Task: estimate the r²SCAN+rVV10 result for Mg/Sn co-substituted wurtzite GaN with cation-site fractions of 4.17% Mg and 4.17% Sn (stress-free, one quasi-random Ga44Mg2Sn2N48 cell).
Answer: crystallographic density 6.056 g/cm^3, effective polar phonon frequency normal to the c axis 550 cm-1 and ω_eff,∥ of the polar phonons (∥ c) 525 cm-1

Task: estimate the r²SCAN+rVV10 result for wurtzite Al0.75Sc0.25N alloyed with La at 8.33% of the cation sites ((0001) film at +2% biaxial strain, one quasi-random Al32Sc12La4N48 cell).
Answer: crystallographic density 3.740 g/cm^3, effective polar phonon frequency normal to the c axis 533 cm-1 and ω_eff,∥ of the polar phonons (∥ c) 420 cm-1

Task: estimate the r²SCAN+rVV10 result for Cr-doped, O-deficient tetragonal HfO2 (P42/nmc) with Cr on 18.8% of cation sites and compensating vacancies on 4.69% of O sites (stress-free, one quasi-random Hf26Cr6O61 cell) (remark: the tetragonal cell is distorted, and is tetragonal only on average).
Answer: crystallographic density 9.602 g/cm^3 and effective polar-mode frequency 282 cm-1

Q: What does r²SCAN+rVV10 give for Zn/Ti co-substituted wurtzite AlN with cation-site fractions of 16.7% Zn and 16.7% Ti (stress-free, one quasi-random Al32Zn8Ti8N48 cell)?
A: The crystallographic density is 3.876 g/cm^3, the effective polar phonon frequency normal to the c axis is 612 cm-1 and the ω_eff,∥ of the polar phonons (∥ c) is 538 cm-1.

Task: estimate the r²SCAN+rVV10 result for Y-doped, O-deficient tetragonal ZrO2 (P42/nmc) with Y on 6.25% of cation sites and compensating vacancies on 1.56% of O sites (clamped to the polar phase's (111) plane at +1% biaxial strain, in its own lowest orientation, one quasi-random Zr30Y2O63 cell).
Answer: crystallographic density 5.963 g/cm^3 and effective polar-mode frequency 215 cm-1

Task: estimate the r²SCAN+rVV10 result for Al,Y-codoped t-HfO2 (P42/nmc) with 6.25% Al and 6.25% Y on the cation sublattice and 3.12% of O sites vacant for charge compensation (stress-free, one quasi-random Hf28Al2Y2O62 cell) (remark: the tetragonal cell is distorted, and is tetragonal only on average).
Answer: crystallographic density 9.752 g/cm^3 and effective polar-mode frequency 263 cm-1

Q: What does r²SCAN+rVV10 give for Zn/Ti co-substituted wurtzite AlN with cation-site fractions of 16.7% Zn and 16.7% Ti ((0001) film at +3% biaxial strain, one quasi-random Al32Zn8Ti8N48 cell)?
A: The crystallographic density is 3.757 g/cm^3, the effective polar phonon frequency normal to the c axis is 569 cm-1 and the ω_eff,∥ of the polar phonons (∥ c) is 485 cm-1.

Task: estimate the r²SCAN+rVV10 result for monoclinic ZrO2 (P21/c) alloyed with In and Ta at 6.25% and 6.25% of the metal sites, respectively (stress-free, one quasi-random Zr28In2Ta2O64 cell).
Answer: crystallographic density 6.202 g/cm^3 and effective polar-mode frequency 344 cm-1

Q: What does GGA-PBEsol give for a random distribution of Si on the Co sublattice of cubic cobalt silicide (CoSi) (P2_13) (3.1 per 100 lattice sites, or 6% of the Co sites)?
A: The volumetric mass density is 6.58 g/cm^3 and the volumetric strain with respect to the ideal crystal with an equal number of sites (error bar of at least 0.5 percentage points) is 1.8 %.

Task: estimate the r²SCAN+rVV10 result for O-doped wurtzite AlN with O on 6.25% of anion sites and charge-compensating vacancies on 2.08% of cation sites ((0001) film at -1% biaxial strain, Al47N45O3 cell).
Answer: crystallographic density 3.301 g/cm^3, effective polar phonon frequency normal to the c axis 695 cm-1 and ω_eff,∥ of the polar phonons (∥ c) 617 cm-1

Q: What does r²SCAN+rVV10 give for monoclinic (P21/c) HfO2 with Nb on 3.12% of cation sites and N on 1.56% of anion sites (stress-free, one quasi-random Hf31NbO63N cell)?
A: The crystallographic density is 10.085 g/cm^3 and the effective polar-mode frequency is 347 cm-1.

Q: What does rev-vdW-DF2 give for solid Ir(C7H9O2)3 (C7H9O2 has SMILES CC(=O)C1=C([O-])CCC1) (molecular crystal, space group P21/c, 4 formula units per primitive cell, hypothetical packing copied from the Al analogue)?
A: The dens. is 1.974 g/cm^3 and the length of the crystallographic unique axis is 15.513 angstrom.